Calculated properties

Calculations on the (131) surface of Ca5Si2N6 (space group C2/m) with r²SCAN yield a surface energy of 1.05 J/m2.
Calculations on the (110) surface of Sn2Nb2O7 (space group C2/c) with r2SCAN+rVV10 yield a surface energy of 0.83 J/m2.